Simulation summary

Crystal	Space group	System	Theory	Remark	Result
Ga2NAs	R3m, no. 160	at 3 GPa	DFT (PBEsol)	-	DOS near EF (about ±0.2 eV) 0.137 states/eV per atom; ρ0λ averaged over transport directions 44.43 10⁻¹⁶ Ω m²; product of resistivity and electron mean free path in the ab plane 34.99 10⁻¹⁶ Ω m²
SrCaAl4Pt2Pb2	Amm2, no. 38	-	DFT-LDA	-	formation energy from the elements -0.67 eV/atom
Ba4BiTe2Br	I4/mmm	-	hybrid DFT (HSE06)	-	cell volume per atom 43.6 A^3/atom
LiSr2AgO4	P4/mmm, no. 123	ε_[001] = -3%, uniaxial	AM05	-	lowest optical phonon frequency at Γ (imaginary shown as negative) 114.6 cm⁻¹
La3In2	I4/mmm	-	r²SCAN+SOC	-	calculated Eg 0.00 eV
Ba2PtH4	I4/mmm, no. 139	-	DFT (PBEsol)	-	cell volume per atom 16.5 A^3/atom
PdNiAuIn	Pmmm, no. 47	-	HSE03	doubtful	average Fermi velocity 6.276 10⁵ m/s
ordered Hf0.25Zr0.75O2	P1, no. 1	-	DFT (PBEsol)	-	formation energy from the elements -3.52 eV/atom
Zr6WPt	I4/mmm, no. 139	-	DFT (r2SCAN)	-	lattice parameter a 4.712 Å; c lattice constant 14.95 Å; volumetric mass density 9.270 g/cm^3; average nearest-neighbor distance 2.928 Å; shortest Zr nearest-neighbour distance 2.878 Å; longest Zr bond length in the first coordination shell 3.842 Å
CsBaF3	R3c, no. 161	-	DFT-LDA	doubtful: it includes the strain energy of another functional's geometry	formation energy from the elements -3.54 eV/atom
Cd3FeCu2O6	C2/m, no. 12	-	HSE12s	-	highest spin magnetic moment among all atomic sites 3.634 μB
ordered Cs0.75Rb0.25Cl	Cmmm, no. 65	-	DFT (PBEsol)	-	static dielectric constant κ 6.0
La2NiZn	Fm-3m	on the lattice of Y2NiZn	r²SCAN+rVV10	-	DOS near EF (about ±0.2 eV) 0.789 states/eV per atom; average Fermi velocity 4.291 10⁵ m/s; highest spin magnetic moment among all atomic sites 0.000 μB
ordered Ga0.25Al0.75N	R-3m, no. 166	ε_[1-100] = -1.5%, uniaxial	DFT (r2SCAN)	-	strain energy 3.441 meV/atom; uniaxial normal stress (compression negative) -8.541 GPa
Mg2S3O	P21, no. 4	-	DFT-LDA	doubtful: it includes the strain energy of another functional's geometry	formation energy from the elements -1.25 eV/atom
titanium trialuminide	Pmmm, no. 47	-	MS2	-	DOS near EF (about ±0.2 eV) 0.500 states/eV per atom
VTiMo2Te8	Pmm2, no. 25	-	r²SCAN+rVV10	-	formation energy from the elements -0.39 eV/atom
ZrP2O6F2	P-3m1, no. 164	-	HSE06+D3(BJ)	-	bulk elastic modulus 39 GPa
InCdVBr6	P312, no. 149	-	SevenNet-l3i5 (machine-learned potential)	-	bulk elastic modulus 16 GPa
Zn3HgSSe2Te	Pmm2	-	DFT (PBEsol)	-	cell volume per atom 24.3 A^3/atom
LuTaN2	P63/mmc, no. 194	-	DFT-LDA	doubtful: it includes the strain energy of another functional's geometry	formation energy from the elements -1.94 eV/atom
KLiTlTaSe4	I222, no. 23	-	DFT (PBEsol)	-	bulk elastic modulus 23 GPa
ordered Rb0.5Li0.5I	Cmcm, no. 63	-	MACE-MPA-0 (machine-learned potential)	-	formation energy from the elements -1.49 eV/atom
Pb4ZnCuO6	C2/m, no. 12	same cell size and shape as Ba4ZnCuO6	AM05	doubtful: the run may have ended in a false, metastable or unconverged electronic or spin state	magnetic moment 0.00 μ_B/atom
TaSi4C3Ge2	Cm, no. 8	-	GFN1-xTB (tight binding)	doubtful: it relaxed to a cell whose proportions differ from the given one's by over 8%	DOS near EF (about ±0.2 eV) 0.503 states/eV per atom
SrCa2AuN	P4/mmm, no. 123	-	DFT (PBEsol)	-	DOS near EF (about ±0.2 eV) 0.519 states/eV per atom; shear modulus (VRH average) 30.64 GPa; VRH-averaged elastic modulus E 77.32 GPa; C11 114.4 GPa; C12 29.62 GPa; C13 26.22 GPa
1T-HfS2	P-3m1	-	r²SCAN+rVV10	-	cell volume per atom 22.2 A^3/atom
Nb2MoAl9	Fmmm, no. 69	-	PET-OMat-S (machine-learned potential)	-	shear modulus (VRH average) 92.74 GPa; VRH-averaged elastic modulus E 224.7 GPa; highest zone-center phonon frequency of the computed cell 395.4 cm⁻¹; Poisson's ratio (Voigt–Reuss–Hill average) 0.211; polycrystalline P-wave velocity 7.406 km s⁻¹; vt (polycrystal) 4.480 km s⁻¹
BaYCuSe3	Cmcm, no. 63	-3% (001) biaxial strain	DFT (r2SCAN)	-	strain energy 17.72 meV/atom; mean in-plane stress (negative in compression) -3.846 GPa
Bi3SbTe6	Cm, no. 8	-	r²SCAN+D3(BJ)	-	formation energy from the elements -0.22 eV/atom
SrPtAl3	I4mm, no. 107	-	TPSS	-	formation energy from the elements -0.61 eV/atom
Mg2RhAu4	I4/mmm	-	hybrid DFT (HSE06)	-	cell volume per atom 18.1 A^3/atom